Computed values

Hg2SeTe (Pmmn, No. 59) by GGA-PBEsol => density 10.11 g/cm3, mean nearest-neighbour distance 2.843 angstrom, lattice constant a 4.083 angstrom, b 5.932 angstrom, c 8.243 angstrom, average Hg-site bond length (6 nearest neighbors) 2.924 angstrom